Computed values

compound & space group & case & method & remark & result \\
\hline
CaY3 & - & (0001) film, ~11 Å slab cut parallel to {0001} of the hexagonal parent structure, with La occupying the outermost Ca sites & LDA+SOC & - & density of states within about 0.2 eV of the Fermi energy 2.061 states/eV per atom \\
MgRh3In2 & P-3m1, No. 164 & (10-10) surface, thickness t = 7.7 Å & PET-OMat-S (machine-learned potential) & - & surface energy γ 1.64 J m⁻² \\
Zr2VN2 & C2/m, No. 12 & (110) surface, thickness t = 8.2 Å & r²SCAN & - & surface energy γ 2.72 J m⁻² \\
kesterite-type Cu2ZnGeTe4 & - & Cu-site Zr (site 2 of 2), 1-in-8 replacement & PBEsol & - & substitution energy E_sub 0.10 eV \\
SrHN & I4mm, No. 107 & (110) surface, thickness t = 15.9 Å & HLE17 & - & calculated bandgap energy 1.88 eV \\
niobium monoxide (NbO) & Pm-3m, No. 221 & Nb-site W, with 8.33% tungsten & r²SCAN & - & density of states within about 0.4 eV of the Fermi energy 0.413 states/eV per atom \\
ScZnSn & Pnma, No. 62 & (100) surface, thickness t = 13.3 Å & r²SCAN & - & surface energy γ 1.25 J m⁻² \\
LiFeAl2O6 & C2/m, No. 12 & (010) surface, thickness t = 12.6 Å & HISS & not the ground state & net spin moment 0.30 μB per atom \\
Sc3In2AlN6 & Pmm2, No. 25 & - & DD-PBE0 & - & calculated largest energy gap near the Fermi level 2.197 eV; calculated energy gap between occupied and unoccupied states 2.197 eV \\
C3Se2Cl4 & P21/m & neutral Cl vacancy (site 3 of 3), 36-atom cell & MGGAC & - & calculated largest energy gap near the Fermi level 1.753 eV; calculated energy gap between occupied and unoccupied states 1.753 eV \\
Ti2Mo3 & R-3m, No. 166 & (11-20) surface, thickness t = 11.0 Å & BEEF-vdW & - & electron work function 4.72 eV \\
Rb2NbCl6 & Fm-3m, No. 225 & Nb-site vanadium, 1-in-4 replacement & r2SCAN+D3(BJ) & doubtful: the run may have ended in a false, metastable or unconverged electronic or spin state & substitution energy E_sub -0.95 eV \\